Q: What does DFT (r2SCAN) give for RbNaAl$_2$Si$_2$ (space group Pmma)?
A: The bulk modulus is 22 GPa.

Task: estimate the DFT (r2SCAN) result for ZrV$_{26}$ (space group Im-3m).
Answer: volume 14.0 Å³/atom

Task: estimate the hybrid DFT (HSE06) result for Zr23Sn8RuO64 (space group P-42m).
Answer: calculated band gap 3.45 eV

Q: What does the study of adsorption in HSE06+D4 (starting from r2SCAN's structures) give for the chalcopyrite ZnSiAs$_2$ (110) surface?
A: The adsorption energy of CO by HSE06+D4 is -0.49 eV.